Calculated properties

Task: estimate the PBEsol result for monoclinic TaNbC (space group Cm, no. 8).
Answer: volume 13.7 Å³/atom

Task: estimate the PBEsol result for trigonal Li₂TaNbO₄ (space group P-3m1, no. 164) ((2+2) SL).
Answer: volume 9.4 Å³/atom

Task: estimate the HSE06 result for hexagonal Zr₃Co₂In₃ (space group P-62m, no. 189).
Answer: volume 18.6 Å³/atom

Q: What does PBEsol+U give for MgZnO2 (space group I41/amd)?
A: The volume is 9.0 Å³/atom.